formula	space group	functional	energy of mixing from LaPS and LaPSe in the Pnma structure [meV/atom]
orthorhombic ordered LaPSe$_{0.5}$S$_{0.5}$	Pnma	r2SCAN	18.20